Crystal; Space group; Method; Remark; Result; expt.
potassium magnesium nickel fluoride K3MgNi2F9; No. 123; r2SCAN+U; -; "max. atomic moment 1.74 Bohr magnetons; saturation magnetization 0.00 T; E(lowest non-FM order) − E(FM) -61 meV per magnetic atom"; -
europium iridium silicide EuIr2Si2; No. 129; r2SCAN meta-GGA; -; "max. atomic moment 6.67 Bohr magnetons; saturation magnetization 0.00 T; magnitude of the spin polarisation of the Fermi-level density of states 0.0 %; E(lowest non-FM order) − E(FM) -10 meV per magnetic atom"; -
copper nickel fluoride CuNiF6; No. 14; r2SCAN+U; -; "max. atomic moment 1.15 Bohr magnetons; saturation magnetization 0.13 T; E(lowest non-FM order) − E(FM) -54 meV per magnetic atom"; -
rubidium manganese sulfide Rb2Mn3S4; No. 69; r2SCAN meta-GGA; -; "max. atomic moment 4.05 Bohr magnetons; saturation magnetization 0.00 T"; -
Ti2MnAl; F-43m; r2SCAN meta-GGA; -; "max. atomic moment 3.46 Bohr magnetons; saturation magnetization 0.00 T; magnitude of the spin polarisation of the Fermi-level density of states 68 %"; -
FeF3; P21; r2SCAN+U; -; "max. atomic moment 4.10 Bohr magnetons; saturation magnetization 0.00 T; E(lowest non-FM order) − E(FM) -105 meV per magnetic atom"; "FeF3 (R-3c): saturation magnetisation = 0.00402 T (300 K, weak ferromagnetic moment); FeF3 (pyrochlore, Fd-3m): ordered moment = 3.32 μB (for Fe, neutron diffraction)"
Li3FeF6; R-3; r2SCAN+rVV10; -; "max. atomic moment 4.02 Bohr magnetons; saturation magnetization 0.00 T; E(lowest non-FM order) − E(FM) -1 meV per magnetic atom"; -
manganese iron zinc carbide Mn4Fe3ZnC2; No. 166; r2SCAN meta-GGA; -; "max. atomic moment 3.90 Bohr magnetons; saturation magnetization 0.00 T; magnitude of the spin polarisation of the Fermi-level density of states 0.0 %; E(lowest non-FM order) − E(FM) -35 meV per magnetic atom"; -
U-Pt compound UPt2; No. 139; r2SCAN meta-GGA; -; "max. atomic moment 1.86 Bohr magnetons; saturation magnetization 0.00 T; magnitude of the spin polarisation of the Fermi-level density of states 0.0 %; E(lowest non-FM order) − E(FM) -38.2 meV per magnetic atom"; -
Gd-Ir-Zn compound GdIr4Zn; No. 187; r2SCAN meta-GGA; -; "max. atomic moment 7.04 Bohr magnetons; saturation magnetization 0.78 T; magnitude of the spin polarisation of the Fermi-level density of states 5 %; E(lowest non-FM order) − E(FM) 5 meV per magnetic atom"; -
CsFe4S4I; No. 65; r2SCAN meta-GGA; -; "max. atomic moment 2.94 Bohr magnetons; saturation magnetization 0.00 T; E(lowest non-FM order) − E(FM) -349.8 meV per magnetic atom"; -
Mn-Ni-Ga compound Mn5NiGa3; No. 12; r2SCAN meta-GGA; -; "max. atomic moment 3.74 Bohr magnetons; saturation magnetization 1.37 T; magnitude of the spin polarisation of the Fermi-level density of states 30 %; E(lowest non-FM order) − E(FM) -34 meV per magnetic atom"; -
europium iridium phosphide EuIr2P2; No. 129; r2SCAN meta-GGA; -; "max. atomic moment 6.64 Bohr magnetons; saturation magnetization 0.00 T; magnitude of the spin polarisation of the Fermi-level density of states 0.0 %; E(lowest non-FM order) − E(FM) -16 meV per magnetic atom"; -
O3-NaTiO2; R-3m; r2SCAN+rVV10; the magnetic order is undecided; "max. atomic moment 0.66 Bohr magnetons; saturation magnetization 0.00 T; magnitude of the spin polarisation of the Fermi-level density of states 0.0 %; E(lowest non-FM order) − E(FM) -2 meV per magnetic atom"; -
Sr2MnSiO6; No. 11; r2SCAN+U; -; "max. atomic moment 2.56 Bohr magnetons; saturation magnetization 0.00 T; E(lowest non-FM order) − E(FM) -2 meV per magnetic atom"; -
radium iron selenide RaFe2Se4; No. 87; r2SCAN+rVV10; -; "max. atomic moment 3.24 Bohr magnetons; saturation magnetization 0.00 T"; -
barium manganese phosphide Ba7Mn16P16; No. 12; r2SCAN meta-GGA; -; "max. atomic moment 3.65 Bohr magnetons; saturation magnetization 0.00 T; magnitude of the spin polarisation of the Fermi-level density of states 0.0 %"; -
Sm4MnFe3O12; P21/c; HSE06 hybrid DFT; 4f moments left out; "max. atomic moment 3.96 Bohr magnetons; saturation magnetization 0.00 T; E(lowest non-FM order) − E(FM) -233 meV per magnetic atom"; -
Cu3CoCrSe4; P-42m; r2SCAN meta-GGA; -; "max. atomic moment 2.94 Bohr magnetons; saturation magnetization 0.00 T; magnitude of the spin polarisation of the Fermi-level density of states 0.0 %; E(lowest non-FM order) − E(FM) -198 meV per magnetic atom"; -
colquiriite-type LiCaCrF6; -; r2SCAN meta-GGA; the magnetic order is undecided; "max. atomic moment 2.40 Bohr magnetons; saturation magnetization 0.32 T; E(lowest non-FM order) − E(FM) 0.0 meV per magnetic atom"; -
Rb3MnO4; P21/m; r2SCAN+U; the magnetic order is undecided; "max. atomic moment 1.55 Bohr magnetons; saturation magnetization 0.14 T; E(lowest non-FM order) − E(FM) 0.0 meV per magnetic atom"; -
CeMn3Rh4O12; Im-3; r2SCAN+U; -; "max. atomic moment 3.39 Bohr magnetons; saturation magnetization 0.27 T; E(lowest non-FM order) − E(FM) -5 meV per magnetic atom"; -
rubidium platinum chromium fluoride RbPtCrF6; No. 216; r2SCAN meta-GGA; -; "max. atomic moment 2.50 Bohr magnetons; saturation magnetization 0.41 T; E(lowest non-FM order) − E(FM) 29.8 meV per magnetic atom"; -
Ba3V2O5I2; No. 139; r2SCAN+rVV10; -; "max. atomic moment 1.35 Bohr magnetons; saturation magnetization 0.00 T"; -